crystal, case, method, minimum arsenic–antimony separation r_min [Å], spring constant for stretching between arsenic and the closest antimony atom [eV/Å²], interatomic distance r between As and its 2nd–4th closest Sb atoms [Å], k_stretch(As–Sb) for the 2nd–4th closest Sb atoms to As [eV/Å²]
zinc-blende AlSb, "substitutional As impurity at the Al site (AsAl), charge state q = 0", r2SCAN, 2.78, 3.8, 2.80, 3.3